Compound	Space group	System	Method	Remark	Density of states within about 0.4 eV of the Fermi level [states/eV per atom]
Ti3WAl2C2	P3m1	-	r2SCAN meta-GGA	-	0.373
cubic LaHg2Zn	#225	cadmium on the zinc site (CdZn), 1 out of 8	r2SCAN meta-GGA	-	0.399
orthorhombic Mg3Ag2Ga9	#71	-	DFT-LDA	-	0.290
tetragonal TiAlN	#119	neutral titanium vacancy (VTi), 30-atom simulation cell	GGA-PBEsol	doubtful: the average over energy may be far from the value at the Fermi level itself, and can even change the other way	0.526